DFT results

B3LYP gives Zn2HfSnO6 (P21/c) (remark: doubtful: it includes the strain energy of another functional's geometry) an energy of mixing from ZnHfO3 and ZnSnO3 in the Pnma structure of -0.507 meV/atom.
r²SCAN+D3(BJ) predicts that Zn4HfSn3O12 (P-1) (remark: doubtful: it includes the strain energy of another functional's geometry) has an energy of mixing from ZnHfO3 and ZnSnO3 in the Pnma structure of 0.031 meV/atom.